alpha-quartz SiO2 (space group P3221), C on O's site next to interstitial Cu, net spin 2 μB at charge +1 and 1 μB at charge 0 / HISS (remark: the spin is unsure) / offset ΔQ of the potential energy curve minima for charge states +1 and 0 8.61 amu^½ Å / largest shift in atomic position between the relaxed +1 and 0 charge states 1.00 angstrom
β-trisilicon tetranitride, substitutional Al impurity at the Si site neighboring a substitutional C impurity at the Si site, net spin moment: 1 μB for charge -2, 0 μB for charge -3 / HSE06 (remark: the pair isn't bound at some charges) / offset ΔQ of the potential energy curve minima for charge states -2 and -3 2.34 amu^½ Å / largest shift in atomic position between the relaxed -2 and -3 charge states 0.40 angstrom
hafnon (hafnium(IV) silicate), substitutional Mn impurity at the Hf site, net spin moment: 4 μB for charge +1, 3 μB for charge 0 / r2SCAN (remark: the spin is unsure) / offset ΔQ of the potential energy curve minima for charge states +1 and 0 1.69 amu^½ Å / largest shift in atomic position between the relaxed +1 and 0 charge states 0.07 angstrom
rutile tin(IV) oxide (space group P42/mnm, No. 136), substitutional Bi impurity at the Sn site, net spin moment: 1 μB for charge 0, 0 μB for charge -1 / DD-r2SCAN / offset ΔQ of the potential energy curve minima for charge states 0 and -1 1.33 amu^½ Å / largest shift in atomic position between the relaxed 0 and -1 charge states 0.10 angstrom
carbon substituted for silicon near the interface of Al2O3 with the (0001) face of 4H-SiC, 1.0 Å into 4H-SiC from interface 1, the Si face (0001) against Al2O3, site bonded to 3 C + 1 O / HSE06 (remark: one site in one model; includes a wider rearrangement of the stack; not converged with the cell's size; an unsure charge correction; this method missed its lab check; includes rebonding) / total mass-weighted displacement, 0/-2 18.0 amu^½ Å
monoclinic ZrO2 (space group P21/c), Cl on O's site, on the O site with 3 Zr neighbours at a mean 2.09 Å, net spin 0 μB at charge +1 and 1 μB at charge 0 / HSE06 / offset ΔQ of the potential energy curve minima for charge states +1 and 0 1.72 amu^½ Å / largest shift in atomic position between the relaxed +1 and 0 charge states 0.17 angstrom
2H-aluminium nitride, substitutional Mo impurity at the Al site, net spin moment: 1 μB for charge +2, 2 μB for charge +1 / DD-r2SCAN / offset ΔQ of the potential energy curve minima for charge states +2 and +1 1.05 amu^½ Å / largest shift in atomic position between the relaxed +2 and +1 charge states 0.09 angstrom
diamond cubic elemental silicon (space group Fd-3m, No. 227), As on a lattice site neighboring Te on a lattice site, net spin moment: 1 μB for charge +2, 0 μB for charge +1 / HISS (remark: it has rearranged away from the named sites; the pair isn't bound at some charges) / offset ΔQ of the potential energy curve minima for charge states +2 and +1 5.76 amu^½ Å / largest shift in atomic position between the relaxed +2 and +1 charge states 0.61 angstrom
O vacancy near the interface of amorphous Al2O3 on monolayer MoS2, a-Al2O3 side, 6.2 Å from interface 1, site with 3 Al nearest neighbors / HSE06+D3(BJ) (remark: one site in one model; one charge is only metastable; a nearby site is lower; a lower state of another sort isn't counted; includes a wider rearrangement of the stack; not converged with the cell's size; a lower structure may be missing; this method missed its lab check; includes rebonding) / total mass-weighted displacement, +2/0 18.9 amu^½ Å
interstitial H near the interface of HfO2 on In-terminated InAs(001), 4.7 Å into the amorphous HfO2 from interface 2, the lower cation-terminated (001) face of InAs against HfO2, bonded to 1 O at charge +1, bonded to 2 Hf at charge -1 / HSE06 (remark: one site in one model; one charge is only metastable; this method missed its lab check; includes rebonding) / total mass-weighted displacement, 0/-1 9.5 amu^½ Å
zinc-blende gallium monoarsenide, interstitial C, M_tot = 1 μ_B at q = +1, M_tot = 2 μ_B at q = 0, metastable state at q = +1 / DD-r2SCAN (remark: the spin is unsure) / offset ΔQ of the potential energy curve minima for charge states +1 and 0 1.54 amu^½ Å / largest shift in atomic position between the relaxed +1 and 0 charge states 0.06 angstrom
Si2N2O (space group Cmc21), Mn on Si's site, net spin 2 μB at charge +1 and 3 μB at charge 0 / HSE06 / offset ΔQ of the potential energy curve minima for charge states +1 and 0 1.74 amu^½ Å / largest shift in atomic position between the relaxed +1 and 0 charge states 0.28 angstrom
Ga_Hf near the a-HfO2/a-In3GaZn2O8 interface, a-HfO2 side, 5.8 Å from interface 2, site with 6 O nearest neighbors / HSE06 (remark: one site in one model; involves a charge at which the stack's own anions bond to each other; this method missed its lab check; includes rebonding) / total mass-weighted displacement, +1/-1 9.9 amu^½ Å
tetragonal strontium titanium trioxide (space group I4/mcm, No. 140), substitutional W impurity at the Ti site, net spin moment: 0 μB for charge +2, 1 μB for charge +1 / HSE06 (remark: depends on the cell's size; may include a distortion of the host itself) / offset ΔQ of the potential energy curve minima for charge states +2 and +1 1.51 amu^½ Å / largest shift in atomic position between the relaxed +2 and +1 charge states 0.08 angstrom
O vacancy close to the Si(001)/SiO2 interface, a-SiO2 side, 3.1 Å from interface 2, site with 2 Si nearest neighbors / HSE06 (remark: one site in one model; one charge is only metastable; its rebonding leaves an atom further out short of a bond; the defect moves or rebonds away from this site; this method missed its lab check; includes rebonding) / total mass-weighted displacement, 0/-2 12.5 amu^½ Å
cubic Cu2O (red copper oxide) (space group Pn-3m, No. 224), substitutional Zn impurity at the Cu site, net spin moment: 0 μB for charge +1, 1 μB for charge 0 / r2SCAN / offset ΔQ of the potential energy curve minima for charge states +1 and 0 7.60 amu^½ Å / largest shift in atomic position between the relaxed +1 and 0 charge states 0.67 angstrom